compound  symmetry  case  theory  remark  result
clean α-Al2O3(0001)  -  surface Al atom (bonded to 3 O, and to N of the adsorbate; 0.4 Å above the adsorbate-free surface's top heavy atom; Al-O 1.72 to 1.73 Å, Al-adsorbate N 1.99 Å) beside intact adsorbed Ta(NMe2)5, at a coverage of 0.73/nm²  r²SCAN ΔSCF on r²SCAN+rVV10 geometries  its lab check passed, but had no case like this; partly dissociated, with a bond stretched by over 18%; at best metastable, as a reacted form is lower  XPS chemical shift of Al 2p3/2 from the substrate component -0.68 eV; Al 2p3/2 BE shift from the substrate line (initial-state part only) -0.80 eV; final-state term of ΔE_B(Al 2p3/2) relative to the substrate peak 0.12 eV
aqueous-phase Sc–N bond scission by HF + H3O⁺ in the ScN model cluster ScCl2(H2O)-NHSc(OH)2(H2O)  -  microsolvated by 3 additional H2O, c(preassociated etchant) = 1 mol/L, entering ligand first adds to the metal center  ωB97M-V/SMD//B3LYP-D4  this method missed its lab check; a structure keeps a stray imaginary mode; rough, as its top isn't a saddle; the metal has fewer neighbors than in many solids, so may react far more easily than its film; the metal may hold too few waters; ωB97M-V's barriers on metals are below measured ones; forms with a further bridge, which can be much lower, were left out  activation free energy at 25 °C (largest rise from the reactants or any earlier minimum) 69.5 kJ mol⁻¹; log10 of the Eyring rate constant per bond (s⁻¹) at 25 °C and 1 M preassociated etchant 0.6
Ti3SiC2  P63/mmc  Au interstitial  r2SCAN  -  Bader charge on Au -1.70 e; μ(Au) 0 μ_B; defect relaxation volume 16.2 Å^3; minimum Au-Si distance 2.32 Å; minimum Au-Ti distance 2.55 Å
ordinary Al–O bond near the interface between the Al2O3 film and the In-terminated InAs(001) surface  -  2.4 Å into the amorphous Al2O3 from interface 1, the upper cation-terminated (001) face of InAs against Al2O3, total charge 0, reaction: among the atoms of Al-O + H2, a step that breaks O-Al, O-Al, Al-O, Al-O, Al-O, Al-O and H-H and forms In-H, Al-O, Al-O, O-Al and O-H  r2SCAN  one path at one site in one model; a more direct path may be much lower; HSE06 and r2SCAN have different tops; only H's modes are counted, with one too many at the saddle; not checked against measurements  change in forward barrier height due to zero-point energy, for hydrogen 0.007 eV; ZPE(TS) − ZPE(initial state), D isotope 0.005 eV; ΔZPE of the reverse barrier with hydrogen -0.083 eV; zero-point shift of the backward barrier, ²H -0.059 eV; ZPE correction to the reaction energy (H) 0.090 eV; ΔE_ZPE (reaction, D) 0.064 eV
amorphous InGaO_x (In/Ga = 1/2)  -  O atom (neighbours Ga at 1.89 Å (which has 4 O), Ga at 1.91 Å (4 O), Ga at 1.92 Å (4 O); 1.83 Å from the defect) at an O vacancy holding one H (charge +1; as H on metal; the missing O was bonded to 1 In and 3 Ga; nearest metals Ga at 1.9 Å, Ga at 1.9 Å, Ga at 2.2 Å, In at 2.3 Å and Ga at 3.4 Å)  r2SCAN  such values missed their lab check; a learned potential made the glass  nuclear quadrupole coupling constant C_Q of ¹⁷O 5.14 MHz; quadrupolar asymmetry parameter η_Q 0.45
non-polar orthorhombic (Pbcn) Hf0.5Zr0.5O2 with Zn on 6.25% of the cation sites and W on 6.25% of the cation sites  -  stress-free, one quasi-random Hf14Zr14Zn2W2O64 cell  r²SCAN+rVV10  -  average Bader charge of Zn 1.42 e; average Bader charge of Hf 2.73 e; average Bader charge of Zr 2.70 e; average Bader charge of W 3.17 e; average Bader charge of O -1.33 e
(0001)-oriented β-Si3N4 with surface concentrations of 6.0 × 10¹⁴ OH/cm² and 6.0 × 10¹⁴ NH/cm²  -  N atom (in C8H25N4Zr; bonded to 2 C and Zr; accepting an H bond from O; one of 3 alike) of reacted Zr(NMe2)4 (turned into C8H25N4Zr (with H from the slab, on O)), at a coverage of 0.67/nm²  HSE06 ΔSCF on r²SCAN+rVV10 geometries  not checked against measurements; the surface is metastable, as it has a lower form; other products may be lower  binding-energy shift of the N 1s photoelectron peak relative to the N site bonded to 2 C and Zr in the gas-phase TDMAZ precursor 0.53 eV
the reaction MoOI3* → MoI3* + O* on Mo/Si-terminated tetragonal MoSi2(110)  -  -  optB88-vdW//rev-vdW-DF2  this method puts whole depositions too far uphill  ΔE_rxn (species adsorbed separately) 0.25 eV
the aqueous conversion of [WO2(C2H3O2)2(OH)(H2O)]⁻ (distorted octahedral, singlet, ligand bound by 2 carboxyl O) to [WO3(C2H3O2)(C2H4O2)]⁻ (octahedral, singlet, ligand bound by 3 carboxyl O, protonated at carboxyl O)  -  balanced by liquid water; ligand, in any protonation state: acetate  PBE0-D3(BJ)/SMD//B3LYP-D4 with no outer waters  not checked against measurements  change in standard Gibbs free energy at 25 °C -6.4 kJ mol⁻¹
cubic Y2O3  Ia-3  N on the O site, charge +4, C1 symmetry, local vibrational mode: the 3rd highest of 3, mostly of atoms other than the defect's N  r2SCAN  -  mode kinetic energy fraction on O at 1.36 Å from the defect's N 0.45; mode kinetic energy fraction on O at 1.37 Å from the defect's N 0.45; fraction of the mode's kinetic energy localized on the defect's N atom 0.06
pristine C54 TiSi2(001)  -  surface Ti atom (bonded to 8 Si, and to F of the adsorbate; 0.1 Å above the adsorbate-free surface's top heavy atom) beside reacted CF2 (split into CF (on Si and Ti) and F (on Ti)), at a coverage of 0.64/nm²  r²SCAN ΔSCF on r²SCAN+rVV10 geometries  its lab check passed, but had no case like this; the thin slab distorts; the surface is metastable, as it has a lower form; other products may be lower  XPS chemical shift of Ti 2p3/2 from the substrate component 1.22 eV; Ti 2p3/2 BE shift from the substrate line (initial-state part only) 1.45 eV; final-state term of ΔE_B(Ti 2p3/2) relative to the substrate peak -0.23 eV
hydroxylated monoclinic ZrO2(-111), with 4.5 bridging OH per nm²  -  surface O atom (bonded to H and Zr; accepting an H bond from O; 0.8 Å above the adsorbate-free surface's top heavy atom) beside intact adsorbed BuOH, coverage 0.75 per nm²  HSE06 ΔSCF on r²SCAN+rVV10 geometries  its lab check passed, but had no case like this; a bond of the surface opens  binding energy E_b of the oxygen 1s level with respect to the vacuum level of the surface without adsorbates (calibrated to one measured line) 535.83 eV; XPS chemical shift of O 1s from the substrate component 1.20 eV
GaSb  F-43m  stretched along [221], otherwise unconstrained  r2SCAN  -  lowest phonon frequency at 17.5% tensile strain (small-supercell wavevectors, translational modes excluded, negative if imaginary) 1.53 THz
V_O + 2H defect close to the orthorhombic Hf0.5Zr0.5O2(100)/amorphous SiO2 interface  -  5.7 angstroms inside the SiO2 (amorphous) from interface 1  HSE06  one site in one model  total spin magnetisation in charge state 0 0.00 μ_B
aqueous [Pd(SO4)(OH)(H2O)2]⁻  -  square planar, singlet, ligand bound by 1 sulfuryl O; ligand, in any protonation state: sulfate  B3LYP-D4/C-PCM with no outer waters  -  d(O–H) of the most positively charged hydrogen 0.973 Å; zero-point vibrational energy 212.2 kJ mol⁻¹; CN of Pd 4
an N vacancy near the interface of pseudomorphic Al0.5Ga0.5N on GaN(0001)  -  0.9 Å into the GaN from interface 2, the N face, (000-1), of GaN against Al0.5Ga0.5N, at a site bonded to 1 Al + 3 Ga  HSE06  one site in one model; shallow levels aren't counted  equilibrium trap charge state with the Fermi level at E_v of GaN 3 e; stable charge state for the Fermi level at the GaN conduction band minimum 0.00 e